Calculated properties

- wurtzite GaN [P63mc], Sb on Ga's site, charge +2: PBEsol Sb-N bond length (3 nearest N atoms) 2.00 Å, force constant k of the Sb–N stretch (3 nearest N atoms) 15.0 eV/Å², 4th shortest Sb–N interatomic distance 2.01 Å, Sb–N stretching force constant for the 4th nearest N atom 14.0 eV/Å²
- BN [F-43m], Sb_B, neutral charge state: HSE06 (remark: from a small supercell, whose images affect the defect strongly) Sb-N bond length (3 nearest N atoms) 1.90 Å, force constant k of the Sb–N stretch (3 nearest N atoms) 28.0 eV/Å², 4th shortest Sb–N interatomic distance 1.98 Å, Sb–N stretching force constant for the 4th nearest N atom 17.8 eV/Å²
- InN, Sb_In, charge state +2: HSE06 Sb-N bond length (4 nearest N atoms) 2.02 Å, force constant k of the Sb–N stretch (4 nearest N atoms) 12.7 eV/Å²